crystal & symmetry & functional & calculated band gap E$_g$ [eV] \\
\hline
tetragonal BiAlO$_2$S & P4mm & LDA & 2.06 \\